tetragonal Ag2MgS4Si (space group I-4) / GGA-PBEsol / directionally averaged hole effective mass (harmonic mean) 1.096 m_0 / Voigt–Reuss–Hill shear modulus 17.77 GPa / Hill-averaged Young's modulus 49.00 GPa / second-order elastic constant C11 83.28 GPa / second-order elastic constant C12 59.39 GPa
monoclinic CsKLi2S4Zr (space group P2) / r2SCAN meta-GGA / directionally averaged hole effective mass (harmonic mean) 1.353 m_0
YBiS2Se (space group P2/m) / HSE06+D3(BJ) (remark: doubtful) / directionally averaged hole effective mass (harmonic mean) 0.902 m_0
rhombohedral Ge5S2Se2Te (space group R3m) / GGA-PBEsol (remark: doubtful: it relaxed to a cell whose proportions differ from the given one's by over 8%) / directionally averaged hole effective mass (harmonic mean) 0.289 m_0
rhombohedral MgSTe3Zn3 (space group R3m) / PBEsol+U+SOC / directionally averaged hole effective mass (harmonic mean) 0.228 m_0
orthorhombic Br3Cs2IMg (space group Immm) / r2SCAN meta-GGA / directionally averaged hole effective mass (harmonic mean) 1.092 m_0 / Γ-point frequency of the computational cell's topmost phonon branch 209.3 cm-1 / mixing enthalpy with respect to I4/mmm Cs2MgBr4 and I4/mmm Cs2MgI4 30.41 meV/atom
monoclinic PtS3SeSn (space group Cm) / rVV10 / directionally averaged hole effective mass (harmonic mean) 0.442 m_0 / Voigt–Reuss–Hill shear modulus 22.64 GPa / Hill-averaged Young's modulus 57.07 GPa / isotropic Poisson ratio (VRH) 0.261
tetragonal CdF6Tl2Zn (space group P4/mmm) / DFT-LDA (remark: doubtful) / directionally averaged hole effective mass (harmonic mean) 0.831 m_0
tetragonal Al5As2P3 (space group I-4m2) / r2SCAN meta-GGA / directionally averaged hole effective mass (harmonic mean) 0.353 m_0 / Voigt–Reuss–Hill shear modulus 49.36 GPa / Hill-averaged Young's modulus 124.1 GPa / second-order elastic constant C11 160.7 GPa / second-order elastic constant C12 32.19 GPa
trigonal GeSi4Sn (space group P3m1) / rMGGAC / directionally averaged hole effective mass (harmonic mean) 0.220 m_0
orthorhombic B2S3 (space group Cmc21) / rMGGAC / directionally averaged hole effective mass (harmonic mean) 0.532 m_0
cubic C8GeSi7 (space group F-43m) / r2SCAN meta-GGA / directionally averaged hole effective mass (harmonic mean) 0.483 m_0
Zn3AsCl3 (space group Pm) / DFT-LDA / directionally averaged hole effective mass (harmonic mean) 0.278 m_0
orthorhombic Li2SSe2Sn (space group Imm2) / r2SCAN meta-GGA / directionally averaged hole effective mass (harmonic mean) 0.947 m_0
tetragonal Al2BeN4Si (space group I-42m) / r2SCAN meta-GGA (remark: doubtful) / directionally averaged hole effective mass (harmonic mean) 0.727 m_0
cubic Ag3NbSe4 (space group P-43m) / AM05 / directionally averaged hole effective mass (harmonic mean) 0.620 m_0